{"compound": "HfNi2B2", "space_group": "C2/c", "method": "DFT (r2SCAN)", "crystallographic density Dx [g/cm³]": 10.14, "formation energy ΔEcp relative to the most competing phases [meV atom⁻¹]": 128, "E_coh per atom [eV atom⁻¹]": 6.19, "density of states at the Fermi level [per eV per atom]": 0.58}
{"compound": "BiCu3Mn4O12", "space_group": "Im-3", "method": "DFT (r2SCAN)", "modulus of rigidity (G) [GPa]": 109, "modulus of elasticity [GPa]": 283}
{"compound": "Ba3SiO5", "space_group": "I4/mcm", "system": "gap: HSE06, wavelength: 589, thickness: 500", "method": "r2SCAN with independent particles and HSE06's gap, at 589 nm", "sub-direct-gap refractive index n(589 nm)": 1.87, "birefringence at 589 nm (if below the direct band gap)": 0.009}
{"compound": "Ca2GaGeN (10-1) surface", "space_group": "P2_1/m", "method": "DFT (r2SCAN)", "specific surface energy [J m-2]": 0.89}
{"compound": "ZnInAsSe", "space_group": "P-4m2", "method": "r2SCAN+rVV10", "crystallographic density Dx [g/cm³]": 5.45, "formation energy ΔEcp relative to the most competing phases [meV atom⁻¹]": 84, "E_coh per atom [eV atom⁻¹]": 3.03}
{"compound": "Hf3Fe2Si3", "space_group": "Cmcm", "method": "r2SCAN+DMFT at 600 K with a fixed double counting, paramagnetic", "DMFT gap in the paramagnetic phase [eV]": 0.0, "DMFT mass renormalization": 1.25, "DMFT electronic specific heat coefficient per formula unit [mJ/(mol K²)]": 17.4, "largest instantaneous local magnetic moment along one axis from DMFT [Bohr magnetons]": 1.72, "largest screened local moment along one axis from paramagnetic DMFT [Bohr magnetons]": 0.33}
{"compound": "Sc2FeSi2", "space_group": "C2/m", "method": "DFT (r2SCAN)", "crystallographic density Dx [g/cm³]": 4.07, "formation energy ΔEcp relative to the most competing phases [meV atom⁻¹]": -6, "density of states at the Fermi level [per eV per atom]": 0.39}
{"compound": "Co4GaSn3 (2-1-13) surface", "space_group": "R3", "method": "DFT (r2SCAN)", "specific surface energy [J m-2]": 0.94}
{"compound": "CoF3", "space_group": "C2/c", "method": "r2SCAN+U", "net spin moment [Bohr magnetons per atom]": 0.00}
{"compound": "Fe2TiAl", "space_group": "Fm-3m", "expt.": "Fe2TiAl (phase not stated): saturation moment per atom = 0.0275 μB (4.2 K)", "method": "DFT (r2SCAN)", "maximum atomic magnetic moment μ_max [Bohr magnetons]": 1.88, "magnetic polarization J [T]": 0.27, "absolute value of the spin polarization at EF [%]": 67, "min(E_non-FM) − EFM [meV per magnetic atom]": 64}
{"compound": "Y4Co4Ga", "space_group": "C2/m", "method": "DFT (r2SCAN)", "bulk modulus B0 [GPa]": 79}
{"compound": "Bi2SnSe4", "space_group": "R-3m", "method": "r2SCANh", "theoretical minimum direct band gap [eV]": 1.09, "crystallographic density Dx [g/cm³]": 6.89, "formation energy ΔEcp relative to the most competing phases [meV atom⁻¹]": 16}
{"compound": "LaCrGe3", "space_group": "P6_3/mmc", "method": "DFT (r2SCAN)", "enthalpy of formation [eV atom⁻¹]": -0.50}
{"compound": "Ba(N3)Cl", "space_group": "P21/m", "method": "diffusion Monte Carlo on cohesion (with LDA's fixed nodes)", "DMC atomization energy per atom [eV atom⁻¹]": 4.51}
{"compound": "MgCu4Sn-type GdMgNi4", "method": "DFT (r2SCAN)", "crystallographic density Dx [g/cm³]": 8.19, "formation energy ΔEcp relative to the most competing phases [meV atom⁻¹]": -38, "E_coh per atom [eV atom⁻¹]": 4.37, "density of states at the Fermi level [per eV per atom]": 0.51}
{"compound": "V3S", "space_group": "I-42m", "method": "DFT (r2SCAN)", "theoretical bandgap [eV]": 0.00}